Calculated properties

According to r²SCAN+rVV10 shifted to the HSE06 gap, triclinic C7H6O4 (P-1) has a 589 nm refractive index for polarization 26° off the c-axis of 1.51, a n(589 nm) at 11° from the a axis of 2.02 and a RI at 589 nm (vibration direction 28° from b) of 2.04.